Calculated properties

1. N2H4 adsorbed on Ru(10-15) precovered with 1.2 dmpd per nm², 1.69 nm² cell, dmpd: 2,4-dimethylpentadienyl: rev-vdW-DF2 shortest N–Ru bond length between adsorbate and surface 2.20 Å, longest N–H bond in the adsorbed species 1.05 Å, N–N bond length in the adsorbate 1.46 Å
2. MgZn$_7$Se$_8$ in F-43m, no. 216, Y replacing Zn (Y$_\text{Zn}$), ordered compound, not a random alloy, Wyckoff site 4b, 4 × Se at d$_{avg}$ = 2.47 Å: HSE06 + a hydrogenic model with r2SCAN's band mass (remark: the host's gap may be too narrow; this method missed its lab check) (1+/0) donor level above the valence band 2.47 eV, (1+/0) donor level below the conduction band 0.02 eV
3. amorphous SiO$_2$ surface with 4.1 OH groups per nm², band of the antisymmetric C-H stretch of CH3 bonded to N (mixed with the symmetric C-H stretch of CH3 bonded to C; the lower in wavenumber of 2 such; one mode per cell) at the reacting site after the step O-H* + (O)2Hf(NEtMe)2* → (O)3Hf(NEtMe)* + HNEtMe (earlier: Hf(NEtMe)4 binds at O-H and loses NEtMe as HNEtMe, then the grafted group loses NEtMe as HNEtMe to another O-H), 1.5 nm² surface cell: r2SCAN+rVV10 (remark: one small patch, and a learned potential made the glass; the product may have lower forms) mean bond length ⟨r⟩ of the stretching bonds 1.097 Å, Cartesian interatomic force constant along the bond 28.4 eV/Å², portion of the band attributable to the stated motion 74 %
4. molybdenum monocarbide in P-6m2, no. 187, Fe diffusing interstitially: DFT (r2SCAN) net atomic charge of Fe from Bader analysis, lowest-energy state -0.02 e, m_Fe, lowest-energy state 0 Bohr magnetons, relaxation volume in the lowest-energy state 14.1 Å³, d$_{min}$(Fe-C) in the lowest-energy configuration 1.75 Å, d$_{min}$(Fe-Mo) in the lowest-energy configuration 2.27 Å
5. reaction of the SiGe model cluster Si(OH)$_3$-GeH$_3$ with HF$_2$⁻ and NH$_4$⁺ in water that breaks the Si–Ge bond, 3 additional explicit water molecules, 1 M preassociated etchant, associative pathway: ωB97M-V/SMD//B3LYP-D4 (remark: this method missed its lab check; ωB97M-V's barriers for Ge and SiGe are far above those from measured etch rates) gas-phase electronic contribution to the activation free energy at 25 °C -34.0 kJ/mol, continuum solvation correction ΔΔG_solv to the free-energy barrier at 25 °C 8.4 kJ/mol, ΔZPE term of the free-energy barrier ΔG‡ at 25 °C 12.1 kJ/mol, thermal enthalpy contribution to the Gibbs free energy of activation at 25 °C -2.0 kJ/mol, −TΔS contribution to ΔG‡ at 25 °C 57.0 kJ/mol
6. monoclinic hafnium oxide, In-F pair (In$_\text{Hf}$–F$_\text{O}$), most stable configuration of each charge state: DD-r2SCAN (remark: not checked against measurements) charge-state +1 relaxation volume, Fermi level pinned to the valence band edge 2.9 Å³, relaxation volume in charge state +1 with the Fermi level at the conduction band minimum 4.2 Å³
7. c-indium oxide, vacancy-N pair (Vac$_\text{In}$–N$_\text{O}$), charge +1, spin 1/2, on the In site with 6 O at a mean 2.19 Å, about C1 symmetry, nucleus: In with 6 O at 2.14 to 2.25 Å, 3.0 Å from the atom with the most spin: PBEsol on HSE06 geometries (remark: this charge is never the stable one) quadrupolar coupling constant C$_Q$ of ¹¹⁵In 151 MHz, spin density integrated over the atom's Voronoi cell 0.009 electrons
8. single Cd atom on freestanding 1T-TiS$_2$ monolayer with two S vacancies at nearest sites on opposite faces, at the saddle point for penetration through the sheet: r2SCAN+rVV10 (remark: the spin state depends on the k-mesh) Hirshfeld spin moment of Cd 0.01 Bohr magnetons, M$_{tot}$ 1.96 Bohr magnetons